Calculated properties

compound	symmetry	case	functional	remark	result
the aqueous conversion of [Sc(C6H4O2)(H2O)4]⁺ (octahedral, singlet, ligand bound by 2 phenolic O) to [Sc(C6H5O2)(OH)(H2O)3]⁺ (octahedral, singlet, ligand bound by 1 phenolic O and 1 phenolic OH, protonated at coordinated phenolic O)	-	balanced by liquid water; ligand, in any protonation state: catecholate	ωB97M-V/SMD//B3LYP-D4 with no outer waters	not checked against measurements	Gibbs energy change under standard-state conditions at 25 °C 15.5 kJ mol⁻¹
4H-SiC	-	Mg-F pair (Mg_Si–F_i), 4H polytype, charge +1, spin 1, on the quasi-cubic site of Si, about Cs symmetry, nucleus: Mg with 1 F at 1.78 Å, 4 C at 2.03 to 2.23 Å and 3 Si at 2.55 to 2.58 Å, part of the defect, 2.12 Å from the atom with the most spin	DD-PBE0 on HSE06 geometries	the isotropic part lacks core polarization	isotropic hyperfine constant a(²⁵Mg) 4.41 MHz; ²⁵Mg axial hyperfine parameter b (A∥ = a + 2b) 1.67 MHz
amorphous InGaZnO_x (In/Ga/Zn molar ratio 5/1/6)	-	Ga atom (bonded to 5 O; to 4 O without the defect; 3.48 Å from the defect) at an O vacancy (charge 0; the missing O was bonded to 4 Zn; nearest metals Zn at 1.6 Å, Zn at 1.6 Å, Zn at 1.7 Å, Zn at 2.1 Å and Ga at 3.5 Å)	r2SCAN	not checked against measurements; a learned potential made the glass; with the core hole its sign may differ	initial-state Ga 1s core-level binding energy shift relative to the Ga average in the defect-free film -0.41 eV; initial-state Ga 1s core-level binding energy shift relative to the same atom in the defect-free structure -0.23 eV
amorphous SiO2 with 1.4 free OH per nm²	-	etch step (*O)3SiF + H2O(g) → (*O)2SiF(OH) + *OH (H2O breaking the Si-O back bond), at the Si that starts bonded to F at 1.58, O at 1.63, O at 1.63 and O at 1.65 Å, whose 1.65 Å bond breaks, 1.45 nm² cell	r²SCAN+rVV10	one patch of a glass that a learned potential made; one site of one small amorphous model; the surface is metastable, as it has a lower form	theoretical thin-slab energy gap before the reaction step, taking surface states into account 5.83 eV; theoretical E_gap (thin slab, incl. surface states, TS) 5.42 eV; theoretical electronic gap of the thin slab model with surface-bound products, counting surface states 5.81 eV
one additional Co atom in an H-free amorphous SiOC network with 9% C	-	charge +1, Fermi level at mid-gap, mean over cells' lowest sites	PBEsol on r²SCAN geometries	not checked against measurements; the glass is a bond-switching model	solution energy with respect to elemental bulk Co 3.38 eV; incorporation energy relative to an isolated Co atom -2.44 eV
aqueous cleavage of the Sn-O bond of Sn(CH3)(OH)2-OSn(OH)2CH3 (a cluster model of a tin-oxo resist) by F⁻	-	3 further explicit waters, etchant at 1 mol/L, a path on which the metal first binds the new group	ωB97M-V/C-PCM//B3LYP-D4	this method missed its lab check; includes the metal's uptake of water; the metal may hold too few waters; forms with a further bridge, which can be much lower, were left out	Gibbs free energy of the reactant complex relative to the separated reactants at 25 °C -27.9 kJ mol⁻¹; Gibbs free energy change ΔG on going from the separated reactants to the second TS (Sn–O scission) at 25 °C -15.6 kJ mol⁻¹; Gibbs free energy of the product complex relative to the separated reactants at 25 °C -30.2 kJ mol⁻¹
reaction Ru(chd)(CO)3* → Ru(CO)3* + chd* on Ru(0001) precovered with 7.5 CO per nm²	-	1.59 nm² cell, chd: 1,3-cyclohexadiene	RPBE//rev-vdW-DF2	the barrier may be too high, as the path starts above the reactants' lowest state; the path may rise further; only an estimate, as no saddle converged	saddle-point energy with respect to the gaseous reactant 3.59 eV
MgZnO2 (Pmc21) with Ga replacing 12.5% of the Zn atoms, i.e. 2.6×10²¹ Ga atoms per cm³	-	ordered alloy, periodic array of neutral dopants, at the undoped r2SCAN lattice, no spin-orbit coupling	TASK on r²SCAN geometries	not checked against measurements	ΔE_VBM (doped minus undoped, host cores aligned) -0.109 eV; unfolded weight at the valence band edge E_v 87 %; projection of the VBM state onto Ga 0.1 %; dopant-induced CB edge shift (host-core reference) -0.329 eV; fraction of spectral weight preserved at the conduction band edge 98 %; Ga share of the CB edge 7.9 %
dissociation of adsorbed CH2OH into CHOH* and H* on Al-terminated Ni2Al3(10-11)	-	-	rev-vdW-DF2	not checked against measurements	reaction energy for separately adsorbed reactants and products 0.43 eV
am-InGaZnO4	-	Zn atom (with a share of the trapped electrons; neighbours O at 1.94, 2.01 and 2.20 Å; nearest metal In at 2.65 Å; 1.89 Å from the defect) at an O vacancy holding one H (charge -1; as H on metal; the missing O was bonded to 2 In, 1 Ga and 1 Zn; nearest metals In at 1.8 Å, Zn at 1.9 Å, Ga at 2.3 Å, In at 2.6 Å and Zn at 3.0 Å)	LAK ΔSCF on r²SCAN geometries	not checked against measurements; a learned potential made the glass; it may ionize in a larger cell; metals trap two of the electrons, and in HSE06 such forms are almost never as stable as charge +1; without the cell's charged background, about 0.2 eV higher per unit of positive charge	Zn 2p binding energy relative to the average for zinc in the defect-free film -0.36 eV
a single Ti adatom on W(211)	-	-	transition-state theory on RPBE with PBEsol's prefactor	the same calculation in r2SCAN+rVV10 missed its lab check on barriers	hopping rate per path in the easiest direction at 25 °C 4700 s⁻¹; hopping rate per path in the easiest direction at 100 °C 290000 s⁻¹; hopping rate per path in the easiest direction at 250 °C 3.2e+07 s⁻¹; hopping rate per path in the easiest direction at 400 °C 4.3e+08 s⁻¹
gaseous CoCl2(NCMe)	-	name: (acetonitrile)dichlorocobalt	r²SCAN-D4//ωB97X-D3(BJ)	not checked against measurements; the ion may have a lower form	electron affinity (adiabatic, anion in loosely held pieces) 2.06 eV
decomposition of surface-bound CH3CH2CH2CH to surface-bound CH3CH2CH2C and hydrogen adatom on Ir(100)	-	-	RPBE//rev-vdW-DF2	-	activation barrier relative to the adsorbed reactant 0.29 eV
cyclo-C(CCH2)CHCHCHCH adsorbed on the Co/Si-terminated CoSi2(110) surface	-	-	detailed balance with unit sticking on optB88-vdW//rev-vdW-DF2	the same calculation in rev-vdW-DF2 missed its lab check on binding energies	base-10 logarithm of the desorption rate constant in s⁻¹ at 200 °C -9.5; base-10 logarithm of the desorption rate constant in s⁻¹ at 300 °C -4.4; base-10 logarithm of the desorption rate constant in s⁻¹ at 400 °C -0.8
Nb2N	P-31m, trigonal	Y diffusion via vacancies, on Nb's site, paired with a vacancy of Nb	optB86b-vdW on r²SCAN geometries	not checked against measurements; activation energies built on it missed their lab check	E_m in the (001) plane 3.34 eV; upper bound on the 3D migration barrier 3.54 eV; peak energy of the highest impurity–vacancy exchange step, measured from the most strongly bound impurity–vacancy pair 2.01 eV
diamond-cubic Ge	-	Al-P pair (AlGe–PGe), at the measured lattice, charge 0, C3v symmetry, atom: the defect's P, with 3 Ge and 1 Al as neighbours	r2SCAN	-	highest local vibrational mode (LVM) frequency with only this atom allowed to move 319 1/cm; middle principal Einstein frequency of the atom with the rest of the lattice held fixed 307 1/cm; lowest vibrational wavenumber from the single-atom partial Hessian (all other atoms frozen) 307 1/cm
hydrogenated amorphous silicon-carbon alloy (a-SiC:H) with 42 at.% H (model composition Si40C44H60)	-	reaction Si-H + HBr → Si-Br + H2 of one molecule with one Si-H bond, at one 1.49 Å bond picked as typical, with the attacked Si bonded to 2 H and 2 C, and the leaving H to 1 Si	PBE0-D3(BJ) on r²SCAN+rVV10 geometries	the glass is a bond-switching model	theoretical band gap at Γ of the host cell before the molecule is added 4.32 eV; theoretical zone-center band gap of the supercell with the intact molecule next to the reaction site 4.28 eV; theoretical Γ-point band gap of the cell at the transition state 3.67 eV; theoretical Γ-point electronic gap of the cell in the reaction's final state 4.26 eV
gaseous SiH3Br	-	name: bromosilane	binary-encounter-Bethe (BEB) theory on G0W0 levels//ωB97X-D3(BJ)	not checked against measurements	⟨σ_ion v⟩ for Maxwellian electrons at kT_e = 2 eV 2.1e-16 m³/s; ⟨σ_ion v⟩ for Maxwellian electrons at kT_e = 3 eV 1.9e-15 m³/s; ⟨σ_ion v⟩ for Maxwellian electrons at kT_e = 5 eV 1.3e-14 m³/s; ⟨σ_ion v⟩ for Maxwellian electrons at kT_e = 10 eV 6.8e-14 m³/s
RhAl	Pm-3m, cubic	Na diffusion via vacancies, on Al's site, paired with a vacancy of Al, rich limits set by the pure elements or spontaneous vacancies, ignoring other compounds	r2SCAN	this method missed its lab check; an upper bound; diffusion in real samples may be far faster	E_a for diffusion, equilibrium c_v, Rh-rich 2.34 eV; E_a for diffusion, equilibrium c_v, Al-rich 4.12 eV
hydroxylated monoclinic HfO2(001), with 7.6 bridging OH per nm², then modified (OH replaced by Cl: 0.9 per nm²)	-	recoil ejection of HfCl from the surface, kick along the outward normal to the group HfCl as a whole with ligands that it shared with its neighbours, which has 5 Hf-O and 1 Cl-Hf bonds to the surface and whose Hf lies 1.80 Å below the highest atom, 1.06 nm² cell at 0 K	r²SCAN molecular dynamics	not checked against measurements; may be off, as the trajectory didn't conserve energy well	kinetic energy left in the outward centre-of-mass motion of HfClO(OH) once free of the surface, estimated for a recoil of 18.21 eV 1.79 eV
wurtzite GaN	-	Ca-S pair (CaGa–SN), net spin 1 μB at charge +1 and 0 μB at charge 0	DD-r²SCAN + one-dimensional multiphonon theory with HSE06 coupling	the carrier changes its orbital on the way; from an extrapolated curve; such values missed their lab check badly, and real capture can be far faster	hole capture cross section by direct multiphonon emission at 300 K for the defect in charge state 0 3.1e-14 cm²
breaking of the Si–O bond of Si(CH3)2–O by HF in aqueous solution, in the Si(CH3)2O(SiH2O) ring representing a low-k organosilicate	-	3 further explicit waters, etchant at 1 mol/L, associative path	r²SCAN-D4/SMD//B3LYP-D4	this method missed its lab check; the change with temperature is unreliable; a structure keeps a stray imaginary mode	per-bond log10 TST rate (rate in s⁻¹) for 1 M etchant at T = 80 °C 6.7
Ga at the Cu(111)/Ta2N(0001) coincidence interface (trigonal Ta2N, Ta-terminated)	-	one solute atom per 0.72 nm², matched at 13:9 surface cells, rotated by 13.9°, Ta2N strained by -1.2% and -1.2%	PBEsol	the same calculation in r2SCAN missed its lab check; an idealized interface, with no sites tried inside the Ta2N; the conductor would break within itself first	Rice-Wang ΔW_sep per solute, solute retained on the cleaved Cu surface (< 0 embrittling) -0.32 eV
Al7BN8	Cm	Mn on B's site, an ordered alloy	DD-RSH-CAM	less sure for a partly filled d or f shell; a charge may not be stable; this method missed its lab check	(2+/+) defect level above the top of the valence band 0.25 eV; (2+/+) defect level below the bottom of the conduction band 5.65 eV